ZnP₂O₆ (Cc, monoclinic) | DFT-r2SCAN | formation energy -2.2 eV per atom; vs experimental value: ZnP2O6 (phase not stated): formation enthalpy = -497.9 kcal/mol (single crystal, 298.15 K)
C₁₀H₁₄N₂O₆S₂ (P2₁/c, monoclinic) | r2SCAN+rVV10 | formation energy -0.5 eV per atom
AgTa(PO₄)₂ (C2/m, monoclinic) | DFT-r2SCAN | formation energy -2.3 eV per atom
Tl₂AgCuI₄ (I-42m, tetragonal) | r2SCAN+rVV10 | formation energy -0.5 eV per atom
Yb3Pt4 (R-3) | DFT-r2SCAN | formation energy -1.1 eV per atom
Zr₆Co₂Cu (Immm, orthorhombic) | DFT-r2SCAN | formation energy -0.1 eV per atom
LaFeGeSi (P21/m) | DFT-r2SCAN | formation energy -0.6 eV per atom
Ce2Zn17 (P63/mmc) | DFT-r2SCAN | formation energy -0.3 eV per atom
Tl₄UPu₃Te₈ (R-3m, rhombohedral) | r2SCAN+rVV10 | formation energy -1.0 eV per atom
Co₃Al₂Si₃O₁₂ garnet | r2SCAN+U | formation energy -2.6 eV per atom
ZnCr₂VO₆ (P1, triclinic) | r2SCAN+U | formation energy -2.2 eV per atom
Ca₆As₂N (P2₁/c, monoclinic) | r2SCAN+rVV10 | formation energy -1.1 eV per atom
Ta₅Mo₂ (C2/m, monoclinic) | DFT-r2SCAN | formation energy -0.1 eV per atom
SrGa12O19 (P63mc) | DFT-r2SCAN | formation energy -2.2 eV per atom
Li2CeCoH8 (P-3m1) | DFT-r2SCAN | formation energy -0.5 eV per atom
Cs₂Ce₂SeS₃ (P3m1, trigonal) | r2SCAN+rVV10 | formation energy -2.1 eV per atom
Y₃In₂Ga₂ (C2/m, monoclinic) | DFT-r2SCAN | formation energy -0.7 eV per atom
ZrVAs (Pnma, orthorhombic) | DFT-r2SCAN | formation energy -1.0 eV per atom
Na₃Tl₃MnBr₈ (R-3m, rhombohedral) | r2SCAN+U+rVV10 | formation energy -1.3 eV per atom
CmH₂I (R-3m, rhombohedral) | r2SCAN+rVV10 | formation energy -1.0 eV per atom
Ca₃MgIn₁₂ (P4/mmm, tetragonal) | DFT-r2SCAN | formation energy -0.3 eV per atom
Ho₄O₄(BO₃)Cl (P2₁/c, monoclinic) | DFT-r2SCAN | formation energy -3.6 eV per atom
Na₂TcBr₆ (P2₁/c, monoclinic) | r2SCAN+rVV10 | formation energy -1.1 eV per atom
double perovskite Cs₂AgInF₆ (Fm-3m, cubic) | DFT-r2SCAN | formation energy -2.6 eV per atom